Simulation summary

HSE06 predicts that Hg2Cd3S4Se [I-4m2] has an E_form of -0.53 eV atom⁻¹.